Task: estimate the r²SCAN result for an O atom (bonded to 3 Ga; to 2 Ga without the defect; 2.72 Å from the defect) at an O vacancy holding one H (charge +1; as H on metal; the missing O was bonded to 1 In and 2 Ga; nearest metals Ga at 1.8 Å, Ga at 2.0 Å, In at 2.5 Å, In at 3.2 Å and Zn at 3.2 Å) in amorphous InGaZnO4 (cooled at 270 K/ps) (remark: not checked against measurements; a learned potential made the glass; includes a lasting rearrangement of the glass; without the cell's charged background, about 0.2 eV higher per unit of positive charge; with the core hole its sign may differ).
Answer: initial-state ΔBE(O 1s) vs. the O mean in the defect-free film 0.41 eV and initial-state O 1s core-level binding energy shift relative to the same atom in the defect-free structure 0.69 eV